Computed values

monoclinic Pb₂In₆Ni₈TiZr₅Hf₂Li₆ [Cm] was studied in HSE06 hybrid DFT, where its computed minimum vertical gap between the valence and conduction bands equals 0.65 eV, its ρ_calc equals 8.44 g cm⁻³ and its formation energy ΔE_cp relative to the most competing phases equals 43 meV per atom. monoclinic Y₂SbO₈As [P2/c] was studied in HSE06 hybrid DFT, where its computed minimum vertical gap between the valence and conduction bands equals 4.91 eV. Within HSE06 hybrid DFT, trigonal Lu₂LiKO₄ [P-3m1] is found to have a computed minimum vertical gap between the valence and conduction bands of 4.78 eV, a ρ_calc of 6.45 g cm⁻³ and a formation energy ΔE_cp relative to the most competing phases of 55 meV per atom. orthorhombic Sr₆GeN₂Se [Pmn2₁] was studied in HSE06 hybrid DFT, where its computed minimum vertical gap between the valence and conduction bands equals 0.81 eV, its ρ_calc equals 4.38 g cm⁻³ and its formation energy ΔE_cp relative to the most competing phases equals 8 meV per atom. cubic Fe₂Sr₃Si₃O₁₂ [Ia-3d] was studied in r²SCAN+U, where its computed minimum vertical gap between the valence and conduction bands equals 2.70 eV. orthorhombic SrB₂C₈ [Ima2] was studied in HSE06 hybrid DFT, where its computed minimum vertical gap between the valence and conduction bands equals 0.71 eV, its ρ_calc equals 2.42 g cm⁻³ and its formation energy ΔE_cp relative to the most competing phases equals 22 meV per atom. tetragonal Al₂CTe [I-42d] was studied in HSE06 hybrid DFT, where its computed minimum vertical gap between the valence and conduction bands equals 1.37 eV, its ρ_calc equals 4.34 g cm⁻³ and its formation energy ΔE_cp relative to the most competing phases equals 99 meV per atom. rhombohedral InScS₂ [R-3m] was studied in HSE06 hybrid DFT, where its computed minimum vertical gap between the valence and conduction bands equals 2.17 eV, its ρ_calc equals 4.08 g cm⁻³ and its formation energy ΔE_cp relative to the most competing phases equals 57 meV per atom. Within HSE06 hybrid DFT, monoclinic CaLaO₄ [Cm] is found to have a computed minimum vertical gap between the valence and conduction bands of 1.95 eV. cubic zirconium(IV) nitride was studied in HSE06 hybrid DFT, where its computed minimum vertical gap between the valence and conduction bands equals 1.56 eV. Measurements on it find a band gap of 1.6 eV (cubic (c-Zr3N4)). Within HSE06 hybrid DFT, tetragonal Al₄GeO₈ [P-4m2] is found to have a computed minimum vertical gap between the valence and conduction bands of 5.75 eV and a computed band gap in the presence of spin-orbit coupling of 5.75 eV. rhombohedral GaSiSbTe [R3m] was studied in HSE06+D3, where its computed minimum vertical gap between the valence and conduction bands equals 1.45 eV, its ρ_calc equals 5.24 g cm⁻³ and its formation energy ΔE_cp relative to the most competing phases equals 97 meV per atom.